Simulation summary

Crystal & Space group & System & Functional & Remark & Result \\
\hline
monoclinic SnSi$_{15}$ & Cm, No. 8 & neutral silicon-site vacancy (V$_{Si}$) (site 11 of 15), periodic cell with 48 atoms & TM & doubtful: the moment doesn't fit the electron count, so bands are partly filled on this k-mesh & net μ$_{spin}$ per cell 0.619 μB; largest on-site spin moment 0.106 μB \\
(010) monoclinic Au$_4$Cu$_2$Zn$_3$ surface & C2/m, No. 12 & 5.7 Å slab & PBEsol & - & vacuum work function 4.74 eV \\
BaAuGa$_2$ & - & (11$\bar{2}$0)-oriented film, roughly 9 angstroms thick, using the ordered phase's crystallographic axes & PBEsol & - & calculated band gap 0.00 eV \\
tetragonal ordered RbLiSe$_{0.25}$S$_{0.25}$Te$_{0.5}$ & I4mm & - & r2SCAN & - & transverse sound velocity v$_t$ of the polycrystalline aggregate 1.898 km/s; elastic Debye temperature θ$_D$ 204.7 K \\